Calculations on an inhibitor layer of butylphosphonic acid (bound by BuPO3H2 → PC4H10O3* + ½ H2) on bare Cu(111) (1.48 nm² cell) with rev-vdW-DF2//r²SCAN+rVV10 (remark: r2SCAN+rVV10 missed its lab check on layers' densities and losses) yield a ΔE_rxn per added molecule, 4 → 4.7 nm⁻² of -1.62 eV, a ΔE_rxn per added molecule, 4.7 → 5.4 nm⁻² of -0.18 eV and a ΔE_rxn per added molecule, 5.4 → 6.1 nm⁻² of 1.02 eV.
With optB88-vdW on rev-vdW-DF2 geometries, we obtain for an ordered monolayer of the sulfonic acid C18H38O3S (R-SO3H → RSO3* + H*, R = octadecyl, H* on a surface anion) on clean monoclinic HfO2(-111) (remark: not checked against measurements; a small difference, which magnifies errors) a ΔE_rxn per additional molecule for a coverage change from 2.29 to 4.58 nm⁻² (exothermic if negative) of -3.6 eV.